Computed values

Al, r2SCAN-optimized geometry
functional: DFT-r2SCAN
Fermi velocity averaged over the Fermi surface: 16.6 ×10⁵ m/s

RhLi₄H₅ in I4/mmm, r2SCAN-optimized geometry
functional: r²SCAN + spin-orbit coupling + Boltzmann transport with a constant mean free path
remark: the same calculation in r2SCAN missed its lab check
initial slope dρ_H/dB of the ordinary Hall resistivity for B ∥ a at 295 K (negative if electron-like): -0.038 ×10⁻¹⁰ m³/C
ordinary part of the weak-field Hall coefficient at 295 K for H//c (R_H < 0 if electron-like): -6.30 ×10⁻¹⁰ m³/C
ordinary ⟨R_H⟩ (295 K, B → 0, orientation average): -2.12 ×10⁻¹⁰ m³/C

HfO₂, O PKA, monoclinic baddeleyite structure, axes a < b < c, β = 99°, bonded to 3 Hf, 192-atom cell at 0 K, kicked along [0.79 -1 0.68], 33° from pointing at a bonded neighbour, on a line that passes 1.0 Å from the O atom 2.6 Å ahead, one trajectory after a recoil of 29.7 eV
functional: r²SCAN molecular dynamics
potential energy increase ΔU with respect to the ideal lattice after 2.97 fs: 3.90 eV
potential energy increase ΔU with respect to the ideal lattice after 4.18 fs: 8.14 eV
potential energy increase ΔU with respect to the ideal lattice after 5.44 fs: 12.61 eV
potential energy increase ΔU with respect to the ideal lattice after 8.34 fs: 10.91 eV
potential energy increase ΔU with respect to the ideal lattice after 12.16 fs: 8.23 eV
potential energy increase ΔU with respect to the ideal lattice after 18.36 fs: 11.85 eV

Co single atom on defective free-standing 1H-MoTe₂ monolayer with one missing Mo atom
functional: RPBE on r²SCAN+rVV10 geometries
remark: the same calculation in r2SCAN+rVV10 missed its lab check
depth of the deepest binding site below the free-atom energy (positive if bound): 6.23 eV
energy of the most strongly bound site measured from the adatom state on the pristine sheet: -4.60 eV

the gas-phase dissociation SiEtF2⁺ → SiEtF + F⁺
functional: ωB97M-V//ωB97X-D3(BJ)
remark: not checked against measurements
dissociation energy at 0 K: 15.10 eV

monoclinic P21/c Hf₀.₅Zr₀.₅O₂ with uncompensated V_O on 1.56% of the O sites, epitaxially strained to the (111) plane of the polar phase at 0% biaxial strain, in its own lowest-energy orientation, single Hf₁₆Zr₁₆O₆₃ SQS
functional: DFT (LDA)
remark: not checked against measurements; the monoclinic phase is strongly distorted
calculated energy gap (counting any defect levels): 1.40 eV

Zr-N cleavage by aqueous HF₂⁻ etchant on surface-oxidized Zr nitride (surface cluster model ZrF₃-NHZr(OH)₃), microsolvated by 3 extra waters, 1 mol/L etchant, metal binds the entering ligand first
functional: ωB97M-V/SMD//B3LYP-D4
remark: this method missed its lab check; another path, with a much lower barrier, may be taken instead; the metal has fewer neighbors than in many solids, so may react far more easily than its film; the metal may hold too few waters; ωB97M-V's barriers on metals are below measured ones; forms with a further bridge, which can be much lower, were left out
ΔG‡ at 25 °C (maximum rise in G from the reactants or any prior minimum): 84.4 kJ mol⁻¹
log10 of the pseudo-first-order Eyring rate constant per bond in s⁻¹ at 25 °C and 1 mol/L etchant: -2.0

elementary step cyclo[C(CH(CH₂)(CH₃))CHCHC(CH₃)CHCH]* -> cyclo[C(C(CH₂)(CH₃))CHCHC(CH₃)CHCH]* + H* on the Ru(10-15) surface
functional: optB88-vdW//rev-vdW-DF2
remark: the same calculation in rev-vdW-DF2 missed its lab check
transition-state energy relative to the adsorbed reactant: 0.44 eV

CN adlayer on the Si-terminated Mo₅Si₃(110) surface, cell cross-section 1.01 nm^2
functional: RPBE//rev-vdW-DF2
remark: not checked against measurements
average formation energy ΔE_form per adsorbed species at 1.0 adsorbates/nm², with gaseous CH₄, NH₃ and H₂ as references: 2.40 eV
average formation energy ΔE_form per adsorbed species at 3.0 adsorbates/nm², with gaseous CH₄, NH₃ and H₂ as references: 2.49 eV
average formation energy ΔE_form per adsorbed species at 5.0 adsorbates/nm², with gaseous CH₄, NH₃ and H₂ as references: 2.76 eV
average formation energy ΔE_form per adsorbed species at 6.0 adsorbates/nm², with gaseous CH₄, NH₃ and H₂ as references: 2.87 eV
average formation energy ΔE_form per adsorbed species at 7.0 adsorbates/nm², with gaseous CH₄, NH₃ and H₂ as references: 2.96 eV

two-atom system of uncharged Na and Hf in free space, lowest potential curve found, separated-atom asymptote set to zero
functional: scalar-relativistic LDA
remark: not checked against measurements
V(r = 0.25 Å): 7554.8 eV
V(r = 0.3 Å): 4835.9 eV
V(r = 0.35 Å): 3199.8 eV
V(r = 0.4 Å): 2205.6 eV
V(r = 0.45 Å): 1570.7 eV
V(r = 0.5 Å): 1141.3 eV

pseudomorphic Pt film on V(100)
functional: rev-vdW-DF2
remark: the same calculation in r2SCAN+rVV10 missed its lab check on wetting; the program warned about an electronic state
E_b(1 ML) = (E_slab + N E_atom − E_ML/slab)/N: 7.37 eV

monoclinic (P21/c) Hf₀.₅Zr₀.₅O₂ where Al and Ce occupy 12.5% and 6.25% of the cation sites and compensating vacancies occupy 3.12% of the O sites, 0 GPa, Hf₁₃Zr₁₃Al₄Ce₂O₆₂ quasirandom supercell, single configuration
functional: DFT (LDA)
remark: not checked against measurements
shortest pseudocubic lattice parameter: 5.053 Å
length of the middle pseudocubic axis: 5.105 Å
longest pseudocubic lattice parameter: 5.238 Å

reaction of CH₃C(O)OOH with SiH₂(CH₃)(SiH₂OH) in water to give CH₃COOH and SiH₂(CH₃)(OSiH₂OH), 1 M undissociated species in pure water, implicit solvent only
functional: r²SCAN-D4/SMD//B3LYP-D4
remark: checked against only a few measurements
change in Gibbs energy on reaction at 25 °C: -532.3 kJ mol⁻¹

vacancy-compensated antipolar Pbca-Hf₀.₅Zr₀.₅O₂ (6.25 cation% Y, 6.25 cation% Ga, 3.12% of O sites vacant), 0 GPa, Hf₁₄Zr₁₄Y₂Ga₂O₆₂ quasirandom supercell, single configuration
functional: HSE06 on r²SCAN+rVV10 geometries
remark: not checked against measurements
ΔE_HOMO relative to the polar Pca2_1 phase, aligned at the anions: -0.08 eV
conduction band minimum relative to that of the polar Pca21 phase (aligned at the anions): 0.05 eV

amorphous indium zinc oxide with an atomic In:Zn ratio of 5:1, O atom (bonded to 3 In; 3.52 Å from the defect) at interstitial H (charge -1; as H on metal; nearest metals In at 1.9 Å, In at 2.0 Å, In at 2.7 Å, In at 2.9 Å and In at 3.4 Å)
functional: HSE06 on r²SCAN geometries
remark: such values missed their lab check; a learned potential made the glass; usually not the lowest form at this charge; includes a lasting rearrangement of the glass
¹⁷O QCC (C_Q): 3.45 MHz

β-Si₃N₄(0001) surface terminated with 6.0 NH₂ and 6.0 NH per nm², band of the bend of NH bonded to Hf and Si (one mode per cell) at the reacting site after the step N-H* + HfCp(NMe2)3 → N-Hf(C5H5)(NMe2)2* + HNMe2, supercell cross-section 1.5 nm²
functional: DFT-PBEsol
remark: not checked against measurements; the product may have lower forms; rough, from few k-points
integrated IR absorption intensity per cell, summed over both in-plane polarisations: 90 km/mol

the reaction Ti(CH3CH(CH3)O)3* → Ti(CH3CH(CH3)O)2* + CH3CH(CH3)O* on Al-terminated Al3Ti(110)
functional: r²SCAN+rVV10//rev-vdW-DF2
remark: the same calculation in rev-vdW-DF2 missed its lab check; may include the slab's own magnetism
transition-state energy relative to the adsorbed reactant: 0.92 eV

gas-phase reaction MoEt6 + H2O → MoEt5(OH) + C2H6
functional: transition-state theory on ωB97M-V//PBE0-D3(BJ)
remark: not checked against measurements; the barrier from the reactants' complex may be much higher
base-10 logarithm of the per-molecule reaction rate in s⁻¹ at 200 °C and p(co-reactant) = 100 Pa: -5.8
base-10 logarithm of the per-molecule reaction rate in s⁻¹ at 300 °C and p(co-reactant) = 100 Pa: -4.4
base-10 logarithm of the per-molecule reaction rate in s⁻¹ at 400 °C and p(co-reactant) = 100 Pa: -3.3

oxygen vacancy in low-density amorphous InGaZnO₄ (4.75 g/cm³), E_F at the CBM, referenced to ½O₂
functional: HSE06 (relaxed in HSE06)
remark: a learned potential made the glass; not checked against measurements
standard deviation among samples of the sum E_f(most stable site) + long-range E_m, charge +2: 0.18 eV

4H-SiC (P63mc) with As on 2.08% of the C sites (1.0×10²¹ cm⁻³), periodic array of neutral dopants, site beside 4 Si (hexagonal), at the undoped r2SCAN lattice, site symmetry 3m, no spin-orbit coupling
functional: TASK on r²SCAN geometries
remark: the same calculation in HSE06 missed its lab check; another form is close in energy, and other methods may prefer it
calculated E_g(charged) − E_g(neutral) for the undoped host with as many extra electrons in jellium: -0.026 eV
conductivity effective mass of the undoped host with an equal electron concentration in jellium: 0.417 m0
unscreened plasma frequency of the undoped host with the same number of electrons in a jellium background: 1.83 eV

vapor-phase elimination of atomic Cl from CoCl₂(NH₃) to give CoCl(NH₃)
functional: r²SCAN-D4//ωB97X-D3(BJ)
remark: not checked against measurements
BDE at 0 K: 3.64 eV

GaN, interstitial H, lowest-energy configuration for each charge state
functional: DFT-HSE06
remark: not checked against measurements
relaxation volume at charge +1, Fermi level at the top of the valence band: 7.0 Å3
Ω_rel for q = +1 with E_F at the conduction-band minimum: 13.1 Å3
slope of defect formation energy vs. (001) biaxial tensile strain, charge state +1, Fermi level at VBM: -114 meV/%
strain sensitivity of the charged-state formation energy at the VBM, q = +1, uniaxial tensile stress along [100], signed per unit tensile strain: -39 meV/%

tetragonal TiPbO₃, W-on-Pb substitution
functional: DFT-HSE06
remark: this charge state isn't settled
r_min(W–O), charge state q = +4: 1.95 Å
off-center distance of the W dopant, charge state +4: 0.44 Å
r_min(W–O), charge state q = +3: 2.04 Å
off-center distance of the W dopant, charge state +3: 0.25 Å
r_min(W–O), charge state q = +2: 1.97 Å
off-center distance of the W dopant, charge state +2: 0.55 Å

van der Waals stack of 4 WSe₂ layers ordered AbA, BcB, CaC, AbA from the bottom up, stacking read from the bottom up, capitals denote anions, electrostatically doped in a symmetric double-gate geometry, carrier temperature 300 K, ions clamped
functional: rev-vdW-DF2
remark: not checked against measurements
layer-resolved carrier fraction (layer 3 from the bottom, n_e = 1×10¹³ cm⁻²): 0.25
layer-resolved carrier fraction (layer 4 from the bottom, n_e = 1×10¹³ cm⁻²): 0.09
layer-resolved carrier fraction (layer 1 from the bottom, n_e = 3×10¹³ cm⁻²): 0.30
layer-resolved carrier fraction (layer 2 from the bottom, n_e = 3×10¹³ cm⁻²): 0.31
layer-resolved carrier fraction (layer 3 from the bottom, n_e = 3×10¹³ cm⁻²): 0.24
layer-resolved carrier fraction (layer 4 from the bottom, n_e = 3×10¹³ cm⁻²): 0.15

CHNH₂_ad → CNH₂_ad + H_ad on the (010) facet of ScSi terminated by both Sc and Si (axis lengths c < a < b)
functional: rev-vdW-DF2
remark: the program warned about an electronic state
C-H bond length in the transition state (breaking bond): 1.63 Å
ν_imag of the transition state (magnitude, slab frozen): 1041 cm⁻¹
net Bader charge of the adsorbate at the transition state: -1.79 e
E_ZPE(TS) − E_ZPE(IS): -0.17 eV

Si(001)-(2×1):H, reaction SiH4(g) + H* → SiH3* + H2(g) (exchange with a surface group; the two bonds swap partners) at a surface Ge atom next to Ge, periodic surface cell, 2.36 nm²
functional: HSE06-D3(BJ)//r²SCAN+rVV10
remark: not checked against measurements
E_ads of the unreacted molecule (negative = bound): -0.29 eV
reaction energy ΔE, separated reactants → separated products: -0.39 eV
ΔE_rxn from the separated reactants to the adsorbed products, prior to desorption: -0.43 eV
E_des of the gaseous product: 0.04 eV

Si, Sb–C complex (Sb_Si–C_Si), charge 0, spin 1/2, about C3v symmetry, nucleus: Si with 3 Si at 2.34 Å and 1 Sb at 2.57 Å, 4.32 Å from the atom with the most spin, mean of 3 alike
functional: DD-PBE0 on HSE06 geometries
remark: the isotropic part lacks core polarization
²⁹Si isotropic hyperfine coupling constant: -7.82 MHz
axial spin-dipolar term b of the ²⁹Si A-tensor (A∥ = a_iso + 2b): -3.96 MHz

thermal ALD of MoSi₂ on Si-terminated tetragonal MoSi₂(112) using MoO₂Br₂, SiHCl₃ and H₂ in sequence, doses: 10 Pa for 2 s then 100 Pa for 10 s then 100 Pa for 10 s, with 5 s purges
functional: a mean-field microkinetic model on optB88-vdW//rev-vdW-DF2 (worse than guessing on published processes)
remark: this model missed its lab check; some by-products' volatility is assumed; saturation is unsure, as dense layers rebuild the surface; no growth of MoSi2, with solid SiO2 favoured; that may be false, as this functional puts deposition too far uphill
net Mo atom uptake per ALD cycle at 100 °C: 0.00 atoms/nm²
net Si atom uptake per ALD cycle at 100 °C: 0.00 atoms/nm²
net Mo atom uptake per ALD cycle at 200 °C: 0.00 atoms/nm²
net Si atom uptake per ALD cycle at 200 °C: 0.00 atoms/nm²

dissociation of adsorbed SiH₃Br into SiH₂Br* and H* on Si-terminated TaSi₂(10-12)
functional: r²SCAN+rVV10//rev-vdW-DF2
remark: not checked against measurements
reaction energy with each species adsorbed separately: -1.25 eV

Ga₃Pt₂ in P-3m1, r2SCAN-optimized geometry
functional: HSE06 + Boltzmann transport with a constant mean free path
remark: the same calculation in r2SCAN missed its lab check
initial slope dρ_H/dB of the ordinary Hall resistivity for B ∥ a at 295 K (negative if electron-like): 3.56 ×10⁻¹⁰ m³/C
ordinary part of the weak-field Hall coefficient at 295 K for H//c (R_H < 0 if electron-like): 4.16 ×10⁻¹⁰ m³/C
ordinary ⟨R_H⟩ (295 K, B → 0, orientation average): 3.76 ×10⁻¹⁰ m³/C

bare Pt(111) surface relative to amorphous SiO₂ with 4.1 OH nm⁻², initial uptake of tetrakis(dimethylamido)molybdenum with no inhibitor, 10 Pa precursor partial pressure
functional: transition-state theory on r²SCAN+rVV10 (no better than guessing on published processes)
remark: this method missed its lab check on sticking probabilities; first steps on ideal surfaces, not a film's selectivity; one patch of a glass that a learned potential made; the slab has a lower form; this approach missed its lab check on selectivity; uptake on Pt(111) may be too high; uptake on SiO2 may be too high
log10[uptake rate on Pt(111) / uptake rate on SiO₂] at 150 °C: 0.0
log10[uptake rate on Pt(111) / uptake rate on SiO₂] at 250 °C: 0.0
log10[uptake rate on Pt(111) / uptake rate on SiO₂] at 350 °C: 0.0

Ti(NMe2)4 adsorbed on hydroxylated monoclinic ZrO2(-111), with 4.5 bridging OH per nm², not dissociated, surface concentration 0.75E14 cm-2
functional: rev-vdW-DF2//r²SCAN+rVV10
remark: not checked against measurements; a bond of the surface opens
adsorption energy (negative if bound): -1.26 eV